With r2SCAN, we obtain for YbBO3 (C2/c) (remark: the magnetic order is undecided) a total magnetic moment per atom of 0.2 Bohr magnetons per atom.
Calculations on monoclinic CuAsTeSe (C2/m) with r²SCAN+rVV10 yield a total magnetic moment per atom of 0.0 Bohr magnetons per atom.